Computed values

## magnesia, (H_i–Li_Mg) defect complex, defect charge 0, Cs point symmetry
HSE06 at r2SCAN's lattice results
bond length H-O (at the defect): 0.969 Å
distance H···O (to the nearest acceptor that the defect's H faces): 2.024 Å
bond length Li-H (at the defect): 1.740 Å

## HfO2 (space group Pca21), La on Hf's site next to interstitial H, charge 0, C1 symmetry
PBEsol at r2SCAN's lattice results
bond length H-O (at the defect): 0.991 Å
distance H···O (to the nearest acceptor that the defect's H faces): 1.849 Å